First-principles data

zircon (ZrSiO$_{4}$), $\mathrm{La_{Zr}}$, in the growth that favours it most, with chemical potentials relative to the elements of -8.22 eV for La and -9.04 eV for Zr / r²SCAN with HSE06 band edges + a polaron self-interaction correction (remark: not checked against measurements) / charge-state 0 formation energy (E$_{F}$ at the VB maximum) 3.48 eV
adsorbed acetylacetonate on Al-terminated NiAl(100), 1.0 nm² cell, acac: acetylacetonate / rev-vdW-DF2 / work function at a coverage of 4.0 per nm² 2.98 eV / mean atoms-in-molecules (Bader) net charge per adsorbate at 4.0 per square nanometre -2.49 e
diamond cubic Si [Fd-3m], Au on Si's site next to interstitial Cr, charge -1, spin 2, about Cs symmetry, nucleus: Si with 4 Si at 2.31 to 2.36 Å, 4.8 Å from the atom with the most spin, mean of 2 alike / r²SCAN on HSE06 geometries (remark: sensitive to the k-mesh) / Voronoi spin population of the atom 0.016 electrons
Cl elimination from adsorbed SiCl$_{4}$ to adsorbed SiCl$_{3}$ on Si-terminated IrSi(011) (lattice axes b < a < c) carrying 10.2 P/nm², 1.57 nm² cell / optB88-vdW//rev-vdW-DF2 (remark: the same calculation in rev-vdW-DF2 missed its lab check on clean surfaces' barriers; the surface itself rearranges; the layer rearranges into a higher form than its reference, and a lower one may exist; an adsorbed state may be short-lived; DFT didn't follow the whole path) / reverse activation energy relative to the separately adsorbed products 0.53 eV
TS for inward diffusion of B at Cu(100), 1.7 B atoms/nm², between its most stable site on the surface and that up to 2.15 Å deep / rev-vdW-DF2 / maximum host-atom displacement 1.07 angstrom / energy cost of distorting the host lattice 0.99 eV
aqueous conversion of [Sr(C3H2O4)(H2O)7] (square antiprismatic, singlet, ligand bound by 1 carboxyl O) to [Sr(C3H2O4)(H2O)6] (capped trigonal prismatic, singlet, ligand bound by 1 carboxyl O), balanced by liquid water; ligand, in any protonation state: malonate / ωB97M-V/SMD//B3LYP-D4 with no outer waters (remark: not checked against measurements) / change in standard Gibbs free energy at 25 °C 4.6 kJ/mol
α-aluminium oxide [R-3c], $\mathrm{Va_{O}}$–$\mathrm{Y_{Al}}$ complex, net spin 1 μB at charge -1 and 0 μB at charge -2 / DD-r²SCAN (remark: the spin is unsure; a lower electronic state was found; such values missed their lab check) / vertical photoionization energy for electron emission from charge state -2 2.32 eV / vertical photoluminescence energy for hole capture at charge -2 7.83 eV
α-cristobalite SiO2(101) with 4.9 single silanols per nm², band of the rock of CH3 bonded to Si (mixed with the antisymmetric Si-C stretch of CH3 bonded to Si; the 2nd highest in wavenumber of 3 such; 2 modes per cell) at the reacting site after the step O-H* + SiMe3(NMe2) → O-SiMe3* + HNMe2, 1.6 nm² cell / HSE06-D3(BJ) (remark: not checked against measurements; the product may have lower forms) / integrated IR absorption intensity per cell, polarised along the surface normal 1.5 km/mol
SiIN(C(CH$_{3}$)(NCH(CH$_{3}$)$_{2}$))(CH(CH$_{3}$)$_{2}$)* → iPr-amd* + SiI* on Ni/Si-terminated NiSi(010) (axes b < a < c), iPr-amd: N,N'-diisopropylacetamidinate / optB88-vdW//rev-vdW-DF2 (remark: not checked against measurements) / surface reaction energy ΔE, each adsorbate in its own cell -0.75 eV
hydroxyl-terminated monoclinic HfO$_{2}$(-111) with 2.3 terminal and 2.3 bridged OH per nm², band of the O-H stretch of hydrogen-bonded OH bonded to Ga and Hf (one mode per cell) at the reacting site after the step O-H* + GaEt3 → O-GaEt2* + C2H6, 1.3 nm² cell / PBEsol (remark: the product may have lower forms) / average length of the stretching bonds 0.979 angstrom
amorphous InGaZnO$_{4}$ generated with a cooling rate of 270 K/ps, metal with a share of the trapped electrons at an O vacancy holding one H (charge -1; with two electrons trapped on metals) / HSE06 ΔSCF on r²SCAN geometries (remark: not checked against measurements; a learned potential made the glass; most sites may ionize in a larger cell; some sites include a lasting rearrangement of the glass; most sites are probably less stable than at charge +1) / site-to-site variation (1σ) in the Ga 2p core-level shift across the 7 sites where the atom in question is Ga 0.44 eV
ruthenium monosilicide (RuSi) [Pm-3m], vacancy-assisted Ni migration, on Si's site, paired with a vacancy of Si, rich limits set by the pure elements or spontaneous vacancies, ignoring other compounds / r2SCAN (remark: this method missed its lab check; may not be converged with the cell's size; diffusion in real samples may be far faster) / diffusion activation energy at the equilibrium vacancy concentration under Ru-rich conditions 3.10 eV / diffusion activation energy at the equilibrium vacancy concentration under Si-rich conditions 3.37 eV
a shorted capacitor of polar (Pca21) Hf0.5Zr0.5O2 (001) between Ti-ended TiN(111) electrodes, 8 cation planes thick, ordered alloy, rock-salt TiN strained to fit the film, abrupt single-domain model, polarization counted from cubic fluorite, polarized from bottom to top, with one O vacancy between cation planes 5 and 6 from the bottom, on a site that is threefold in the bulk, one per 79 Å², neutral cell / r²SCAN+rVV10 (remark: not checked against measurements; the film became distorted at an interface) / uncorrected vacancy formation energy referenced to O$_{2}$ at 0 K 6.73 eV / defect-induced Bader electron gain of the bottom electrode's own atoms 0.00 / excess Bader electron count due to the defect, summed over the top electrode's own atoms 0.00
diamond-cubic Ge [Fd-3m], N on Ge's site next to interstitial O, net spin 0 μB at charge +1 and 1 μB at charge 0 / HISS (remark: such values missed their lab check) / vertical photoluminescence energy for electron capture at charge +1 0.39 eV / E$_{abs}$ for hole photoemission to the valence band from q = +1 (vertical) 0.67 eV
hafnium zirconate (HfZrO$_{4}$) [P-1], $\mathrm{Pt_{i}}$, an ordered alloy / DD-RSH-CAM (remark: a lower state may be missing; spin-orbit coupling matters here, and is left out; less sure for a partly filled d or f shell; this method missed its lab check) / (4+/2+) CTL above the VBM 1.39 eV / (4+/2+) CTL below the CBM 5.14 eV / (2+/0) CTL above the VBM 4.19 eV / (2+/0) CTL below the CBM 2.34 eV / (0/2-) CTL above the VBM 5.09 eV / (0/2-) CTL below the CBM 1.43 eV
wolfram (W) [Im-3m], ordered alloy with beryllium at a site fraction x = 1/16 on the tungsten sublattice, neutral W15Be cell of symmetry Pm-3m, in tension along [100], other stresses relaxed / r2SCAN / volumetric strain at a tensile strain of 1% 0.4 % / volumetric strain at a tensile strain of 2.5% 1.1 % / volumetric strain at a tensile strain of 5% 2.1 % / volumetric strain at a tensile strain of 7.5% 3.0 % / volumetric strain at a tensile strain of 10% 3.7 % / volumetric strain at a tensile strain of 12.5% 4.1 %
rutile GeO2 [P42/mnm], Au on Ge's site, net spin 0 μB at charge +1 and 1 μB at charge 0, in a metastable form at charge 0 / HSE06 (remark: such values missed their lab check) / relaxation energy in charge state +1, from the equilibrium geometry of charge state 0 1.14 eV / dimensionless Huang–Rhys coupling constant S for the defect relaxing in charge state +1 from its charge 0 geometry 16 / ħΩ (charge +1, +1/0 configuration coordinate) 64 meV / relaxation energy in charge state 0, from the equilibrium geometry of charge state +1 1.11 eV / dimensionless Huang–Rhys coupling constant S for the defect relaxing in charge state 0 from its charge +1 geometry 17 / ħΩ (charge 0, +1/0 configuration coordinate) 59 meV
amorphous SiO_x (x = 1.75) in a supercell of composition Si$_{40}$O$_{70}$, reaction Si-Si + HBr → Si-Br + H-Si of one molecule with one Si-Si bond, lowest found in a search over such bonds / PBE0-D3(BJ) on r²SCAN+rVV10 geometries (remark: barely checked against measurements; the glass is a bond-switching model; probably about 0.2 eV too low, to judge by coupled cluster on molecules) / saddle-point energy (isolated molecule + pristine glass taken as zero) 0.91 eV
h-boron nitride [P6$_{3}$/mmc], $\mathrm{N_{B}}$, net spin 0 μB at charge +2 and 1 μB at charge +1 / HSE06 (remark: such energies were too low in their lab check) / vertical photoluminescence energy for electron capture at charge +2 4.83 eV / E$_{abs}$ for hole photoemission to the valence band from q = +2 (vertical) 0.71 eV
product complex of the gas-phase protolysis Ta(N(CH$_{3}$)$_{2}$)5 + CH$_{3}$OH → Ta(N(CH$_{3}$)$_{2}$)4(CH$_{3}$O) + HN(CH$_{3}$)$_{2}$, singlet / PBE0-D3(BJ)//ωB97X-D3(BJ) (remark: not checked against measurements) / ΔH_298 with respect to the isolated reactants -106.0 kJ/mol
HCHO* dissociation to HCO* and H* on the Ru(0001) surface at a Cp precoverage of 1.9 nm⁻², 1.59 nm² cell / r²SCAN+rVV10//rev-vdW-DF2 (remark: the same calculation in rev-vdW-DF2 missed its lab check on clean surfaces' barriers; a reactant or product has no intact minimum) / activation energy from the adsorbed reactant 0.23 eV
hexagonal La2O3 [P-3m1], N on O's site, net spin 1 μB at charge 0 and 0 μB at charge -1 / HSE06 (remark: such values missed their lab check) / luminescence band width at 0 K for capture of an electron by the defect with charge 0 0.43 eV
amorphous indium zinc oxide with an atomic In:Zn ratio of 1:5, Zn atom (bonded to 4 O; 3.41 Å from the defect) at an O vacancy with one H 2.6 Å away (charge +1; as H on metal; the missing O was bonded to 1 In and 3 Zn; the metals nearest to the vacant site are Zn at 2.4 Å, Zn at 2.6 Å, Zn at 2.7 Å, In at 2.9 Å and Zn at 3.1 Å) / HSE06 on r²SCAN geometries (remark: such values missed their lab check; a learned potential made the glass; includes a lasting rearrangement of the glass; the sign means little, as η is near 1) / ⁶⁷Zn quadrupolar coupling constant C_Q -16.9 MHz
amorphous indium zinc oxide with an atomic In:Zn ratio of 2:1, In atom (bonded to 6 O; 3.28 Å from the defect) at an O vacancy holding two H (charge +2; as one H on metal and a hydroxyl; the missing O was bonded to 4 In; nearest metals In at 1.9 Å, In at 2.4 Å, In at 2.5 Å, In at 2.9 Å and Zn at 3.5 Å) / r2SCAN (remark: not checked against measurements; a learned potential made the glass; without the cell's charged background, about 0.2 eV higher per unit of positive charge; with the core hole its sign may differ) / ΔE$_{B}$(In 1s, initial state) with respect to the pristine-film In average 0.06 eV / initial-state In 1s core-level binding energy shift relative to the same atom in the defect-free structure 0.36 eV